formula; space group; method; result
Tl2TiBr6; Fm-3m; r²SCAN+rVV10 shifted to the HSE06 gap; "long-wavelength refractive index 2.30; high-frequency dielectric constant 5.30; optical constant n at 589 nm 2.52; direct-transition absorption onset at α = 1 × 10⁴ cm⁻¹ 2.62 eV; calculated blueshift of the absorption onset from the bandgap 0.15 eV; direct-transition absorption onset at α = 10 × 10⁴ cm⁻¹ 2.96 eV"
Ba6Bi2P; P21/c; r²SCAN+rVV10; "5p-projected electron count per Ba site in the occupied bands 6.0; E_F-referenced center of mass of the occupied Ba 5p partial DOS -14.43 eV; 6s-projected electron count per Bi site in the occupied bands 1.9; E_F-referenced center of mass of the occupied Bi 6s partial DOS -10.35 eV; 6p-projected electron count per Bi site in the occupied bands 4.9; E_F-referenced center of mass of the occupied Bi 6p partial DOS -1.87 eV"
Rh4Sb3Te5; R3; r²SCAN; "4d-projected electron count per Rh site in the occupied bands 8.3; E_F-referenced center of mass of the occupied Rh 4d partial DOS -3.18 eV; 5s-projected electron count per Sb site in the occupied bands 1.7; E_F-referenced center of mass of the occupied Sb 5s partial DOS -9.78 eV; 5p-projected electron count per Sb site in the occupied bands 3.2; E_F-referenced center of mass of the occupied Sb 5p partial DOS -3.72 eV"
LaIn; Cmcm; r²SCAN; cell volume per atom 30.1 Å3/atom
GdYV2O8; I-4m2; r²SCAN; "shortest V–O bond length 1.71 Å; shortest Y–O bond length 2.32 Å; shortest Gd–O bond length 2.33 Å"
ScCoAs; P-62m; r²SCAN; "3d-projected electron count per Sc site in the occupied bands 2.0; E_F-referenced center of mass of the occupied Sc 3d partial DOS -2.78 eV; 3d-projected electron count per Co site in the occupied bands 7.9; E_F-referenced center of mass of the occupied Co 3d partial DOS -2.03 eV; 4s-projected electron count per As site in the occupied bands 1.5; E_F-referenced center of mass of the occupied As 4s partial DOS -12.32 eV"
CeIBrF; R3m; r²SCAN+rVV10; E_form -2.78 eV/atom
K3La2PrO6; C2/m; r²SCAN; "mean net atomic charge of K from Bader analysis 0.81 e; mean net atomic charge of La from Bader analysis 2.04 e; mean net atomic charge of Pr from Bader analysis 2.11 e; mean net atomic charge of O from Bader analysis -1.44 e"
Hf2Pd2Zn3; C2/m; r²SCAN; "unscreened Drude plasma frequency ħω_p 4.03 eV; minimum unscreened ħω_p over polarizations 3.69 eV; lowest-energy plasmon 13.82 eV; localized surface plasmon resonance quality factor −ε_1/ε_2 at 633 nm 0.33; absorptance averaged over the solar spectrum in the opaque limit 40 %; luminous transmittance T_lum for a 10 nm thin film 30 %"
β-lithium hexafluorovanadate(III); -; HSE; calculated VBM–CBM gap 3.64 eV
ZrSn2O6; P-31m; r²SCAN; "density-of-states mass of conduction electrons 0.40 m₀; effective DOS N_c (T = 300 K) 6.5e+18 cm⁻³; energy difference between the first and second conduction bands 1.47 eV; hole effective mass m_p* 2.4 m₀; m_dh* 8.4 m₀; effective valence band density of states (300 K) 6.1e+20 cm⁻³"
CrB-type strontium monogermanide; -; r²SCAN; "elastic constant C44 27.5 GPa; elastic constant C55 44.8 GPa; elastic constant C66 26.5 GPa"
ScTi3; P6_3/mmc; r²SCAN; "elastic constant C11 154 GPa; elastic constant C12 70.9 GPa; elastic constant C13 51.2 GPa; elastic constant C33 141 GPa; elastic constant C44 45.6 GPa"
NiCo2Se6; C2/m; r²SCAN+rVV10; "intensity reflection coefficient at 450 nm 50 %; intensity reflection coefficient at 550 nm 50 %; intensity reflection coefficient at 633 nm 48 %; intensity reflection coefficient at 650 nm 48 %"
potassium aurate; Pmmm; r²SCAN; "m_h* along a 1.1 m₀; m_h* along b 2.5 m₀; m*_h,∥c 3.7 m₀"
NaBa3Ir2O9; P63/mmc; r²SCAN shifted to the HSE06 gap; "refractive index at 589 nm (E ⊥ c) 2.40; refractive index along the c axis at 589 nm 1.84"
La2MnNi3Sb4; P-4m2; r²SCAN; "mean net atomic charge of La from Bader analysis 1.53 e; mean net atomic charge of Mn from Bader analysis 0.50 e; mean net atomic charge of Ni from Bader analysis -0.41 e; mean net atomic charge of Sb from Bader analysis -0.58 e"
Li4Mn3Cr(PO4)4; Pm; r²SCAN+U; cell volume per atom 10.7 Å3/atom
Hf2Ti4Sn3N3; C2/c; r²SCAN; cell volume per atom 15.1 Å3/atom
Mg2Au3Al2; C2/m; r²SCAN; "ε_2 at 3 eV excluding the intraband (Drude) term 10; ε_2 at 5 eV excluding the intraband (Drude) term 3.7"
K4(Se2)(SeH)2; C2/m; r²SCAN+rVV10; energy separation ΔE to the next valence band 0.27 eV
SrRuZn3; C2/m; r²SCAN; "unscreened Drude plasma frequency ħω_p 1.83 eV; minimum unscreened ħω_p over polarizations 1.44 eV; lowest-energy plasmon 12.54 eV; absorptance averaged over the solar spectrum in the opaque limit 47 %; luminous transmittance T_lum for a 10 nm thin film 29 %; hyperbolic window width 0.00 eV"
Al2O3; P21/m; r²SCAN; "density-of-states mass of conduction electrons 0.49 m₀; effective DOS N_c (T = 300 K) 8.7e+18 cm⁻³; energy difference between the first and second conduction bands 0.83 eV; hole effective mass m_p* 16 m₀; m_dh* 14 m₀; effective valence band density of states (300 K) 1.4e+21 cm⁻³"
Zr5SiSb2; I4/mcm; r²SCAN; "intensity reflection coefficient at 450 nm 43 %; intensity reflection coefficient at 550 nm 43 %; intensity reflection coefficient at 633 nm 49 %; intensity reflection coefficient at 650 nm 49 %"